Computed values

When a HfS<sub>2</sub>/MgAl<sub>2</sub>Se<sub>4</sub> van der Waals heterostructure is calculated with r²SCAN+rVV10, the binding energy between the layers is 12.60 meV/Å^2, the vertical distance between the layers is 3.476 Å and the interface dipole barrier is 0.089 eV.
We ran r²SCAN+rVV10 on a WS<sub>2</sub>/GaSe van der Waals heterostructure and found that its binding energy between the layers is 14.82 meV/Å^2, its vertical distance between the layers is 3.518 Å and its interface dipole barrier is 0.049 eV.